Computed values

ordered Hf0.5Zr0.5CuSi2 [No. 99]
functional: PBE
formation enthalpy: -0.50 eV atom⁻¹

Ir2NiPtSi4 [No. 6]
functional: LAK
DOS within ~0.2 eV of E_F: 0.227 states/eV per atom